The ligand transfer F* + Hacac → acac* + HF, which hands acac to a top Sc atom (originally bonded to 5 F) on ScF3(100) at its fivefold site (in-plane supercell area: 1.62 nm2) was studied in rev-vdW-DF2//r2SCAN+rVV10 (remark: not checked against measurements), where its energy of the deepest minimum found relative to the separated reactants equals -1.94 eV and its E(separated products) − E(most strongly bound state found) equals 1.23 eV. The ligand transfer F* + AlCl(CH3)2 → CH3* + AlFCl(CH3), which hands CH3 to the added Al atom (originally bonded to 5 F) on defective α-AlF3(01-12) surface with one AlF3 added as an ad-unit (in-plane supercell area: 1.92 nm2) was studied in r2SCAN+rVV10 (remark: not checked against measurements), where its energy of the deepest minimum found relative to the separated reactants equals -3.06 eV and its E(separated products) − E(most strongly bound state found) equals 2.92 eV. Within HSE06-D3(BJ)//r2SCAN+rVV10, the ligand transfer F* + AlCl(CH3)2 → Cl* + AlF(CH3)2, which hands Cl to a top La atom (originally bonded to 9 F; already with 2 Cl in place of as many F) on LaF3(0001) slab (in-plane supercell area: 1.33 nm2) (remark: not checked against measurements) is found to have an energy of the deepest minimum found relative to the separated reactants of -2.55 eV and an E(separated products) − E(most strongly bound state found) of 2.14 eV. Within RPBE//r2SCAN+rVV10, the ligand transfer F* + Al(NMe2)3 → NMe2* + AlF(NMe2)2, which hands NMe2 to a top Zn atom (originally bonded to 4 F and 1 O) on fluorinated w-ZnO(10-10) (11.9 F/nm²) (in-plane supercell area: 1.34 nm2) (remark: not checked against measurements; its electronic state is in doubt; the surface is metastable, as it has a lower form) is found to have an energy of the deepest minimum found relative to the separated reactants of -0.99 eV and an E(separated products) − E(most strongly bound state found) of 0.12 eV.